Relaxed structures from a DFT study of the aqueous half-reaction [WOF(OH)2(H2O)2] + e⁻ ⇌ [WF(OH)4(H2O)]⁻

They can include metastable forms and fragments. Learned potentials proposed many of the starting structures.

A dissolved species (1 F, 6 H, 5 O and 1 W atoms, charge -1, triplet), relaxed in B3LYP-D4 in a continuum of water:
13
pbc="F F F"
W -0.239 0.105 -0.445
F -2.216 0.685 -0.626
O -0.153 -0.036 -2.391
O -0.805 -1.736 0.069
O 1.749 -0.434 -0.239
O -0.493 0.308 1.85
O 0.297 2.002 -0.149
H 0.711 -0.331 -2.724
H -1.762 -1.843 0.193
H 1.869 -1.387 -0.113
H -0.251 -0.495 2.34
H 0.044 1.023 2.229
H 1.246 2.137 0.005

A dissolved species (1 F, 4 H, 4 O and 1 W atoms, charge -1, triplet), relaxed in B3LYP-D4 in a continuum of water:
10
pbc="F F F"
W -0.051 0.303 0.397
F -0.271 1.274 2.205
O 1.649 -0.399 1.041
O 0.167 -0.601 -1.449
O -0.114 2.007 -0.544
O -1.692 -0.674 0.781
H 2.11 -0.974 0.406
H 0.202 -1.568 -1.414
H -0.043 1.934 -1.511
H -1.955 -1.304 0.088

A dissolved species (1 F, 6 H, 5 O and 1 W atoms, charge -1, triplet), relaxed in B3LYP-D4 in a continuum of water:
13
pbc="F F F"
W -0.361 0.353 0.378
F -0.03 2.136 1.37
O -2.152 0.288 1.149
O -0.669 1.385 -1.302
O -0.738 -1.433 -0.604
O 0.724 -0.592 1.762
O 1.778 0.521 -0.484
H -2.677 -0.486 0.884
H -0.891 0.83 -2.067
H 0.042 -1.803 -1.042
H 0.787 -1.551 1.626
H 1.815 0.553 -1.455
H 2.37 -0.201 -0.215

A dissolved species (1 F, 4 H, 4 O and 1 W atoms, charge -1, triplet), relaxed in B3LYP-D4 in a continuum of water:
10
pbc="F F F"
W -0.04 0.216 0.244
F 0.156 1.317 1.979
O 1.621 -0.703 0.685
O -0.232 -0.88 -1.495
O -0.012 1.867 -0.79
O -1.744 -0.464 0.9
H 2.023 -0.401 1.519
H 0.437 -1.573 -1.593
H -0.048 1.729 -1.752
H -2.162 -1.108 0.303

A dissolved species (1 F, 4 H, 4 O and 1 W atoms, charge -1, triplet), relaxed in B3LYP-D4 in a continuum of water:
10
pbc="F F F"
W 0.031 0.051 -0.056
F -1.66 0.423 1.076
O -0.178 1.762 -0.972
O 1.03 -0.066 1.613
O 1.703 -0.244 -1.22
O -0.861 -1.546 -0.727
H 0.487 0.092 2.404
H -1.76 -1.666 -0.375
H -0.948 2.278 -0.679
H 2.155 -1.085 -1.064

A dissolved species (1 F, 6 H, 5 O and 1 W atoms, charge -1, triplet), relaxed in B3LYP-D4 in a continuum of water:
13
pbc="F F F"
W -0.321 -0.223 0.205
F -0.875 0.692 1.976
O 1.452 1.265 0.099
O 0.285 -1.146 -1.546
O 1.104 -1.218 1.18
O -1.112 1.284 -0.835
O -1.848 -1.429 0.379
H 2.319 0.827 0.066
H 1.414 1.841 -0.683
H -0.119 -0.761 -2.338
H 1.142 -1.03 2.132
H -1.524 1.974 -0.291
H -1.916 -2.076 -0.343

A dissolved species (1 F, 6 H, 5 O and 1 W atoms, charge -1, triplet), relaxed in B3LYP-D4 in a continuum of water:
13
pbc="F F F"
W 0.074 -0.611 0.115
F 0.819 -1.664 1.729
O 1.943 -0.212 -0.464
O -0.276 -2.306 -0.787
O -1.629 -0.312 1.113
O -0.68 0.4 -1.53
O 0.533 1.331 1.282
H -0.25 1.873 1.474
H -0.667 -2.218 -1.672
H 1.995 0.28 -1.3
H -0.728 1.359 -1.407
H -2.305 0.16 0.601
H 1.171 1.92 0.846

A dissolved species (1 F, 2 H, 3 O and 1 W atoms, charge -1, singlet), relaxed in B3LYP-D4 in a continuum of water:
7
pbc="F F F"
W -0.074 0.392 0.183
F 0.316 -1.425 -0.602
O 1.376 0.917 -0.964
O -1.454 -0.58 1.1
O -0.387 1.955 0.891
H 1.807 0.267 -1.541
H -1.585 -1.527 0.932

A dissolved species (1 F, 2 H, 3 O and 1 W atoms, charge -1, singlet), relaxed in B3LYP-D4 in a continuum of water:
7
pbc="F F F"
W 0.152 -0.056 0.127
F -1.224 0.731 -1.1
O -0.593 -1.693 -0.58
O 0.517 1.793 0.534
O 1.366 -0.745 1.168
H -0.224 -2.535 -0.268
H 0.004 2.505 0.119

A dissolved species (1 F, 2 H, 3 O and 1 W atoms, charge -1, singlet), relaxed in B3LYP-D4 in a continuum of water:
7
pbc="F F F"
W 0.026 0.016 0.022
F 1.027 1.705 0.373
O 1.526 -0.305 -1.161
O -0.816 -1.484 -0.241
O -1.245 0.833 1.235
H 1.546 -1.127 -1.676
H -2.064 0.36 1.448

A dissolved species with 12 outer waters (1 F, 30 H, 17 O and 1 W atoms, charge -1, triplet), relaxed in B3LYP-D4 in a continuum of water:
49
pbc="F F F"
W -0.123 -0.149 -0.777
F -2.126 0.334 -0.977
O -0.117 -0.195 -2.725
O -0.479 -2.107 -0.464
O 1.915 -0.552 -0.543
O -0.283 -0.193 1.479
O 0.23 1.784 -0.441
H 0.64 -0.638 -3.178
H -1.391 -2.352 -0.182
H 2.074 -1.42 -0.144
H 0.039 -1.058 1.828
H 0.238 0.494 1.97
H 1.16 2.043 -0.333
O 1.249 1.639 2.805
H 2.017 1.597 2.175
H 1.582 1.341 3.664
O 0.711 -2.734 1.874
H 0.333 -2.708 0.957
H 0.16 -3.369 2.358
O 3.04 1.427 0.817
H 3.991 1.286 0.931
H 2.693 0.622 0.331
O -3.865 -0.191 0.927
H -3.252 0.059 0.193
H -3.574 0.377 1.677
O -2.188 0.293 -4.405
H -1.424 0.113 -3.797
H -1.819 0.202 -5.296
O -1.126 5.731 1.375
H -1.033 4.756 1.51
H -0.929 6.117 2.242
O 1.861 -1.748 -3.935
H 2.627 -1.309 -3.501
H 1.606 -2.482 -3.327
O -0.915 2.999 1.677
H -0.606 2.586 0.824
H -0.193 2.744 2.288
O 0.889 -3.681 -2.18
H 1.55 -4.146 -1.645
H 0.369 -3.138 -1.528
O 3.705 -0.276 -2.489
H 3.061 -0.364 -1.727
H 4.517 -0.708 -2.186
O -2.964 1.582 2.88
H -2.522 1.122 3.609
H -2.241 2.083 2.426
O -2.98 -2.762 0.627
H -3.329 -1.865 0.863
H -2.779 -3.185 1.475

A dissolved species with 12 outer waters (1 F, 30 H, 17 O and 1 W atoms, charge -1, triplet), relaxed in B3LYP-D4 in a continuum of water:
49
pbc="F F F"
W 0.22 0.371 -1.096
F -1.634 1.297 -1.094
O 0.141 0.326 -3.056
O -0.645 -1.416 -0.762
O 2.11 -0.523 -1.089
O 0.203 0.461 1.122
O 1.025 2.195 -0.874
H 0.958 0.002 -3.492
H -1.596 -1.472 -1.013
H 2.075 -1.457 -0.803
H -0.089 -0.358 1.594
H 0.989 0.846 1.6
H 1.988 2.182 -0.733
O 3.756 1.163 0.072
H 3.22 0.426 -0.353
H 4.684 0.892 0.027
O -3.389 -1.075 2.313
H -3.656 -0.892 3.226
H -3.318 -0.182 1.878
O 2.768 -0.664 -3.665
H 3.371 0.065 -3.872
H 2.638 -0.622 -2.673
O -0.82 -1.912 1.898
H -0.824 -1.901 0.907
H -1.75 -1.688 2.152
O 0.527 3.726 1.262
H 0.628 3.225 0.404
H 0.64 4.663 1.042
O -2.241 -0.487 -4.049
H -2.072 -1.154 -4.73
H -1.34 -0.196 -3.743
O -3.273 -1.517 -1.718
H -2.974 -1.195 -2.605
H -3.57 -2.427 -1.867
O 1.109 -3.818 2.231
H 1.83 -3.423 2.744
H 0.379 -3.154 2.265
O -3.155 1.337 1.094
H -2.643 1.929 1.694
H -2.609 1.29 0.273
O -1.672 3.019 2.737
H -1.319 2.52 3.489
H -0.876 3.28 2.21
O 1.34 -3.302 -0.562
H 1.34 -3.529 0.392
H 0.533 -2.746 -0.677
O 2.254 1.731 2.282
H 2.905 1.573 1.555
H 1.834 2.589 2.063
